Task: estimate the MACE-MPA-0 (machine-learned potential) result for BaAl2ZrO6 (P-3m1).
Answer: C$_{11}$ 62.18 GPa, C$_{12}$ 193.5 GPa, C$_{13}$ 122.6 GPa, C$_{33}$ 307.9 GPa and C$_{44}$ 76.84 GPa

Task: estimate the EAM (force field) result for WNi$_3$ (Pm$\bar{3}$m).
Answer: C$_{11}$ 189.3 GPa, C$_{12}$ 223.9 GPa and C$_{44}$ 147.5 GPa

Q: What does DFT-r2SCAN give for PbCrF$_6$ (R$\bar{3}$) (remark: doubtful: the cell isn't fully relaxed)?
A: The C$_{11}$ is 41.24 GPa, the C$_{12}$ is 2.72 GPa, the C$_{13}$ is 13.18 GPa, the C$_{33}$ is 20.24 GPa, the C$_{44}$ is -2.87 GPa and the maximum local spin moment is 1.730 μ_B.

Q: What does PET-OMat-S (machine-learned potential) give for Ag$_2$CuAl$_3$ (P$\bar{3}$m1) (remark: doubtful: the cell is unstable against strain in DFT)?
A: The C$_{11}$ is 107.6 GPa, the C$_{12}$ is 86.62 GPa, the C$_{13}$ is 75.13 GPa, the C$_{33}$ is 116.5 GPa and the C$_{44}$ is -5.40 GPa.

Q: What does DFT-PBEsol give for MoAl$_3$ (P6$_3$/mmc) (remark: doubtful: the cell is unstable against strain in DFT)?
A: The C$_{11}$ is 42.79 GPa, the C$_{12}$ is 318.1 GPa, the C$_{13}$ is 78.52 GPa, the C$_{33}$ is 248.4 GPa and the C$_{44}$ is 54.88 GPa.

Task: estimate the BEEF-vdW result for NaBrF2 (P63/mmc) (remark: doubtful: the cell is unstable against strain in DFT).
Answer: C$_{11}$ 35.12 GPa, C$_{12}$ 11.51 GPa, C$_{13}$ 19.39 GPa, C$_{33}$ 75.03 GPa and C$_{44}$ -3.53 GPa

Q: What does PET-MAD-S 1.6 (machine-learned potential) give for BaCu2SiS4 (I-42m)?
A: The C$_{11}$ is 64.14 GPa, the C$_{12}$ is 93.91 GPa, the C$_{13}$ is 46.51 GPa, the C$_{33}$ is 67.24 GPa and the C$_{44}$ is 22.38 GPa.

Q: What does SevenNet-l3i5 (machine-learned potential) give for RbIBr$_2$ (R$\bar{3}$m)?
A: The C$_{11}$ is 5.97 GPa, the C$_{12}$ is 4.25 GPa, the C$_{13}$ is 5.82 GPa, the C$_{33}$ is 12.88 GPa and the C$_{44}$ is 0.23 GPa.

Task: estimate the DFT-PBEsol result for Ta$_2$SiC (R$\bar{3}$m) (remark: doubtful: the cell is unstable against strain in DFT).
Answer: C$_{11}$ 287.1 GPa, C$_{12}$ 167.4 GPa, C$_{13}$ 185.1 GPa, C$_{33}$ 275.7 GPa and C$_{44}$ -42.33 GPa

Q: What does PET-MAD-S 1.6 (machine-learned potential) give for RaCaPd$_2$O$_6$ (P3m1) (remark: doubtful: the cell is unstable against strain in DFT)?
A: The C$_{11}$ is 117.2 GPa, the C$_{12}$ is 37.68 GPa, the C$_{13}$ is 17.42 GPa, the C$_{33}$ is 269.3 GPa and the C$_{44}$ is -0.95 GPa.

Task: estimate the PET-MAD-S 1.6 (machine-learned potential) result for AuBiTe$_2$ (R$\bar{3}$m).
Answer: C$_{11}$ 64.52 GPa, C$_{12}$ 57.25 GPa, C$_{13}$ 44.51 GPa, C$_{33}$ 71.49 GPa and C$_{44}$ 4.41 GPa

Q: What does DFT-PBEsol give for La2InSi (Fm-3m) (remark: doubtful: the cell is unstable against strain in DFT)?
A: The C$_{11}$ is 40.30 GPa, the C$_{12}$ is 68.46 GPa and the C$_{44}$ is 12.42 GPa.